DFT results

B2 TiOs (Pm-3m) / GGA-PBE / electronic density of states near the Fermi level (within about 0.4 eV) 0.220 states/eV per atom
Zr2CN(110) surface (P4/mmm), 13.8 Å film / r2SCAN+SOC / WF 2.87 eV
Co3Al8 (C2/m) / MEAM (force field) / atomic volume 13.6 Å³/atom
Zr3Ru3VSi2 (P-62m) / r2SCAN meta-GGA / atomic volume 16.1 Å³/atom
Pt2Si3 (P63/mmc), neutral platinum self-interstitial (Pt_i), 30-atom cell / GGA-PBEsol / maximum atomic displacement in the host lattice 0.835 Å
Sc2InAlN4 (C2/m) / PET-MAD-S 1.6 (machine-learned potential) / B_0 209 GPa
ScTiN2(010) surface (Pmmn), 8.8 Å film / GGA-PBEsol (remark: doubtful: it includes the strain energy of another functional's geometry) / surface energy γ 1.36 J/m2
SnGeO4(010) surface (P21/c), 9.3 Å film / SCAN (remark: doubtful: it includes the strain energy of another functional's geometry) / surface energy γ 1.36 J/m2
GeBiSbSe4 (R3m), two-dimensional crystal, 2 layers / DFT-LDA (remark: doubtful) / WF 4.70 eV
diplatinum silicide (P31m), gold atom occupying a platinum lattice site (Au_Pt) (11-fold site), 1 in 18 / r2SCAN meta-GGA / electronic density of states near the Fermi level (within about 0.4 eV) 0.129 states/eV per atom
RbO3Br(11-20) surface (R3m), 6.1 Å film / GGA-PBEsol / surface energy γ 0.17 J/m2
AISe (P4/nmm) / r2SCAN meta-GGA / electronic density of states near the Fermi level (within about 0.4 eV) 0.269 states/eV per atom
AgCuS (Cmcm), (100) surface, 7.8 Å film / HSE06 hybrid DFT / IP 6.31 eV
lutetium(III) fluoride(11-20) surface (P-3m1), 5.8 Å film / GGA-PBE / surface energy γ 0.45 J/m2
Al2In6Sb7As (Cm) / PET-OMAD-S (machine-learned potential) / Hill shear modulus 21.10 GPa / Young's modulus (Voigt–Reuss–Hill average) 54.66 GPa / highest zone-center phonon frequency of the computed cell 309.2 cm^-1 / alloy formation enthalpy from the Fmm2 parent compounds In8Sb7As and Al8Sb7As 4.023 meV per atom / Poisson's ratio (Hill) 0.295 / empirical-model Hv 3.185 GPa
nickel(II) aluminate (Fd-3m), copper atom occupying a nickel lattice site (Cu_Ni), 1 in 4 / r2SCAN meta-GGA / total spin magnetic moment of the cell 7 Bohr magnetons / largest atomic spin magnetic moment 1.665 Bohr magnetons
PdPtGe2(100) surface (Pmn21), 5.5 Å film / GGA-PBEsol / WF 4.64 eV
YScN2(110) surface (P4/mmm), 9.4 Å film / DFT-LDA / WF 3.53 eV
carborundum (P-6m2), two-dimensional crystal, 2 layers / LAK (remark: doubtful) / E_vac − E_CBM 2.93 eV; vs experimental value: SiC (phase not stated): electron affinity = 4 eV
TiGeO4(001) surface (I41/a), 10.2 Å film / LDA+U / IP 7.63 eV
Sc2Ge2Te5 (P-3m1), neutral tellurium-site vacancy (V_Te) (next to 3 Ge and 3 Sc), 36-atom cell, from the pure elements / MACE-MPA-0 (machine-learned potential) (remark: doubtful: it includes the strain energy of another functional's geometry) / defect formation enthalpy ΔH_f 2.17 eV
Cd3In (R-3m) / GGA-PBEsol (remark: doubtful: it relaxed to a cell whose proportions differ from the given one's by over 8%) / frequency of the lowest Γ-point optical mode (negative values denote imaginary frequencies) 27.46 cm^-1
SrCa (P4/mmm), (110) surface, 8.6 Å film / GGA-PBEsol / surface energy γ 0.63 J/m2
Pb4SnSe4Te(11-20) surface (R3m), 6.5 Å film / WC (remark: doubtful: it includes the strain energy of another functional's geometry) / surface energy γ 0.56 J/m2